{"formula": "thermal ALD of Co on Co(0001) from CoH(PF3)4, then CH3OH", "case": "doses: 10 Pa for 2 s then 100 Pa for 10 s, with 5 s purges", "xc": "a mean-field microkinetic model on rev-vdW-DF2 (worse than guessing on published processes)", "remark": "this model missed its lab check; may miss an oxide, with no Hubbard U; saturation is unsure, as dense layers rebuild the surface; unlimited, CVD-like growth from an endless supply of gas, with solid C favoured; the precursor alone deposits more if its residues can form a compound; not yet steady", "net areal density of Co atoms added per cycle at 300 °C [atoms/nm²]": 0.90}